{"compound": "clean p(2×2)-reconstructed Ge(100) surface with asymmetric dimers", "system": "reaction SiCl4 → SiCl3* + Cl*, in-plane cell area 1.28 nm²", "method": "r²SCAN+rVV10", "Si-Ge distance at the transition state (a bond that the reaction forms) [Å]": 3.00, "Cl-Ge distance at the transition state (a bond that the reaction forms) [Å]": 2.64, "Si-Cl distance at the transition state (a bond that the reaction breaks) [Å]": 2.13, "lower bound on the transition state's imaginary frequency [cm-1]": 92}